DFT results

Formula & Symmetry & Case & Functional & Formation energy E_f [eV] \\
\hline
BaSr4Ca4 & I4/mmm & neutral Ba-on-Ca antisite, 27-atom cell, from the pure elements & PET-OMat-S (machine-learned potential) & 0.06 \\